Simulation summary

## Al$_5$Mo [R$\bar{3}$c]
PBEsol + Boltzmann transport results
remark: the same calculation in r2SCAN missed its lab check
phonon-limited electrical resistivity along a at 295 K: 20.2 uOhm cm
phonon-limited electrical resistivity along c at 295 K: 20.0 uOhm cm
ρ$_{ph}$,avg at 295 K (average over directions): 20.1 uOhm cm

## NbAu2 [P6/mmm]
r2SCAN+SOC + Boltzmann transport results
remark: the same calculation in r2SCAN missed its lab check; the phonons aren't converged; the lattice has imaginary phonons at 295 K in one or more functionals
phonon-limited electrical resistivity along a at 295 K: 28.1 uOhm cm
phonon-limited electrical resistivity along c at 295 K: 20.0 uOhm cm
ρ$_{ph}$,avg at 295 K (average over directions): 24.8 uOhm cm

## InP$_3$ [R$\bar{3}$m]
r2SCAN + Boltzmann transport with electron-phonon scattering results
remark: this method missed its lab check
phonon-limited electrical resistivity along a at 295 K: 86.2 uOhm cm
phonon-limited electrical resistivity along c at 295 K: 73.1 uOhm cm
295 K lattice-scattering resistivity ρ$_{ph}$ (harmonic mean over the three principal axes): 81.3 uOhm cm
carrier mean free path of the electrons at 295 K, as the ρλ product over the electron-phonon resistivity: 11.1 nm

## NbPd$_2$ [Immm]
r2SCAN+SOC + Boltzmann transport results
remark: the same calculation in r2SCAN missed its lab check
phonon-limited electrical resistivity along a at 295 K: 10.1 uOhm cm
electrical resistivity due to phonon scattering at 295 K, current along b: 10.7 uOhm cm
phonon-limited electrical resistivity along c at 295 K: 21.2 uOhm cm
ρ$_{ph}$,avg at 295 K (average over directions): 12.5 uOhm cm

## Li$_2$IrIn [F$\bar{4}$3m]
PBEsol + Boltzmann transport results
remark: the same calculation in r2SCAN missed its lab check
ρ$_{ph}$(295 K): 7.38 uOhm cm
ρ$_{ph}$(373 K): 9.57 uOhm cm
ρ$_{ph}$(673 K): 17.9 uOhm cm

## NbRh3 [Pm-3m]
r2SCAN+SOC + Boltzmann transport results
remark: the same calculation in r2SCAN missed its lab check
ρ$_{ph}$(295 K): 8.59 uOhm cm
ρ$_{ph}$(373 K): 11.1 uOhm cm
ρ$_{ph}$(673 K): 20.8 uOhm cm

## LiRhAl$_2$ [Fm$\bar{3}$m]
PBEsol + Boltzmann transport with electron-phonon scattering results
remark: the same calculation in r2SCAN missed its lab check
ρ$_{ph}$(295 K): 8.31 uOhm cm
carrier mean free path of the electrons at 295 K, as the ρλ product over the electron-phonon resistivity: 10.0 nm

## CaNi2Si [P63/mmc]
RPBE + Boltzmann transport results
remark: the same calculation in r2SCAN missed its lab check
phonon-limited electrical resistivity along a at 295 K: 9.03 uOhm cm
phonon-limited electrical resistivity along c at 295 K: 50.7 uOhm cm
ρ$_{ph}$,avg at 295 K (average over directions): 12.4 uOhm cm

## CsCl-type RuGa
RPBE + Boltzmann transport with electron-phonon scattering results
remark: the same calculation in r2SCAN missed its lab check
ρ$_{ph}$(295 K): 13.2 uOhm cm
carrier mean free path of the electrons at 295 K, as the ρλ product over the electron-phonon resistivity: 4.47 nm

## CsCl-type LuCd [Pm-3m]
RPBE + Boltzmann transport with electron-phonon scattering results
remark: the same calculation in r2SCAN missed its lab check
ρ$_{ph}$(295 K): 15.0 uOhm cm
carrier mean free path of the electrons at 295 K, as the ρλ product over the electron-phonon resistivity: 7.98 nm

## L12 Al$_3$Li
PBEsol + Boltzmann transport with electron-phonon scattering results
remark: the same calculation in r2SCAN missed its lab check
ρ$_{ph}$(295 K): 4.67 uOhm cm
carrier mean free path of the electrons at 295 K, as the ρλ product over the electron-phonon resistivity: 17.1 nm

## YNi2Si2 [I4/mmm]
r2SCAN + Boltzmann transport results
remark: this method missed its lab check
phonon-limited electrical resistivity along a at 295 K: 20.9 uOhm cm
phonon-limited electrical resistivity along c at 295 K: 11.7 uOhm cm
ρ$_{ph}$,avg at 295 K (average over directions): 16.6 uOhm cm

## HfAg [P4/nmm]
PBEsol + Boltzmann transport with electron-phonon scattering results
remark: the same calculation in r2SCAN missed its lab check
phonon-limited electrical resistivity along a at 295 K: 13.0 uOhm cm
phonon-limited electrical resistivity along c at 295 K: 17.7 uOhm cm
295 K lattice-scattering resistivity ρ$_{ph}$ (harmonic mean over the three principal axes): 14.2 uOhm cm
carrier mean free path of the electrons at 295 K, as the ρλ product over the electron-phonon resistivity: 9.24 nm

## fcc Cs
RPBE + Boltzmann transport with electron-phonon scattering results
ρ$_{ph}$(295 K): 24.1 uOhm cm
carrier mean free path of the electrons at 295 K, as the ρλ product over the electron-phonon resistivity: 13.7 nm

## Nb3Ir [Pm-3n]
r2SCAN + Boltzmann transport with electron-phonon scattering results
remark: this method missed its lab check
ρ$_{ph}$(295 K): 29.3 uOhm cm
carrier mean free path of the electrons at 295 K, as the ρλ product over the electron-phonon resistivity: 4.75 nm

## L12 MgAg$_3$
PBEsol + Boltzmann transport with electron-phonon scattering results
remark: the same calculation in r2SCAN missed its lab check
ρ$_{ph}$(295 K): 2.95 uOhm cm
carrier mean free path of the electrons at 295 K, as the ρλ product over the electron-phonon resistivity: 29.0 nm

## γ-TiAl [P4/mmm]
r2SCAN + Boltzmann transport with electron-phonon scattering results
remark: this method missed its lab check
phonon-limited electrical resistivity along a at 295 K: 13.9 uOhm cm
phonon-limited electrical resistivity along c at 295 K: 25.6 uOhm cm
295 K lattice-scattering resistivity ρ$_{ph}$ (harmonic mean over the three principal axes): 16.4 uOhm cm
carrier mean free path of the electrons at 295 K, as the ρλ product over the electron-phonon resistivity: 5.43 nm

## AuIn$_2$ [Fm$\bar{3}$m]
r2SCAN + Boltzmann transport with electron-phonon scattering results
remark: this method missed its lab check
ρ$_{ph}$(295 K): 7.70 uOhm cm
carrier mean free path of the electrons at 295 K, as the ρλ product over the electron-phonon resistivity: 14.4 nm

## CaNiN [P4$_2$/mmc]
RPBE + Boltzmann transport results
remark: the same calculation in r2SCAN missed its lab check
phonon-limited electrical resistivity along a at 295 K: 2.96 uOhm cm
phonon-limited electrical resistivity along c at 295 K: 132 uOhm cm
ρ$_{ph}$,avg at 295 K (average over directions): 4.40 uOhm cm

## Pt2Si [I4/mmm]
RPBE + Boltzmann transport with electron-phonon scattering results
remark: the same calculation in r2SCAN missed its lab check
phonon-limited electrical resistivity along a at 295 K: 5.23 uOhm cm
phonon-limited electrical resistivity along c at 295 K: 3.76 uOhm cm
295 K lattice-scattering resistivity ρ$_{ph}$ (harmonic mean over the three principal axes): 4.63 uOhm cm
carrier mean free path of the electrons at 295 K, as the ρλ product over the electron-phonon resistivity: 27.9 nm

## L12 Pt$_3$In [Pm$\bar{3}$m]
PBEsol + Boltzmann transport with electron-phonon scattering results
remark: the same calculation in r2SCAN missed its lab check
ρ$_{ph}$(295 K): 19.9 uOhm cm
carrier mean free path of the electrons at 295 K, as the ρλ product over the electron-phonon resistivity: 4.78 nm

## Li$_2$PtIn [F$\bar{4}$3m]
PBEsol + Boltzmann transport results
remark: the same calculation in r2SCAN missed its lab check
ρ$_{ph}$(295 K): 8.67 uOhm cm
ρ$_{ph}$(373 K): 11.2 uOhm cm
ρ$_{ph}$(673 K): 20.6 uOhm cm

## C16 Zr$_2$Ni [I4/mcm]
r2SCAN + Boltzmann transport with electron-phonon scattering results
remark: this method missed its lab check
phonon-limited electrical resistivity along a at 295 K: 75.3 uOhm cm
phonon-limited electrical resistivity along c at 295 K: 102 uOhm cm
295 K lattice-scattering resistivity ρ$_{ph}$ (harmonic mean over the three principal axes): 82.5 uOhm cm
carrier mean free path of the electrons at 295 K, as the ρλ product over the electron-phonon resistivity: 1.78 nm

## Zr$_3$Al [Pm$\bar{3}$m]
RPBE + Boltzmann transport with electron-phonon scattering results
remark: the same calculation in r2SCAN missed its lab check
ρ$_{ph}$(295 K): 34.8 uOhm cm
carrier mean free path of the electrons at 295 K, as the ρλ product over the electron-phonon resistivity: 4.29 nm